{"formula": "SiO2", "sg": "P6222", "xc": "BKS (force field)", "remark": "doubtful", "E − E(C2/c) [meV per atom]": 25.93}
{"formula": "fluorite-type SnO2", "xc": "MACE-MPA-0 (machine-learned potential)", "E − E(C2/c) [meV per atom]": -50.99}
{"formula": "AgSe", "sg": "Cccm", "xc": "PBEsol", "remark": "doubtful: it includes the strain energy of another functional's geometry", "E − E(C2/c) [meV per atom]": 32.64}
{"formula": "ferroelectric LiTaO3", "case": "R3c before relaxation", "xc": "PBE", "E − E(C2/c) [meV per atom]": -44.53}
{"formula": "β-quartz GeO2", "xc": "PBE", "E − E(C2/c) [meV per atom]": 34.93}
{"formula": "R-Nb2O5", "xc": "r2SCAN", "remark": "doubtful: it includes the strain energy of another functional's geometry", "E − E(C2/c) [meV per atom]": 15.23}
{"formula": "Ta2O5", "sg": "I4/mmm", "xc": "r2SCAN", "E − E(C2/c) [meV per atom]": 176.6}
{"formula": "VPO5", "sg": "C2/m", "xc": "PET-OMat-S+D3(BJ) (machine-learned potential)", "E − E(C2/c) [meV per atom]": -29.28}